1. ZnAl$_2$Se$_4$ in No. 6: r²SCAN+rVV10 shifted to the HSE06 gap refractive index n (λ → ∞) 2.40, electronic part of the relative permittivity (ε$_{el}$) 5.77, real part of the complex refractive index at 589 nm 2.53, zero-frequency electronic birefringence Δn(0) 0.083, Δn(589 nm) 0.090, direct absorption edge (α = 1 μm⁻¹) 3.22 eV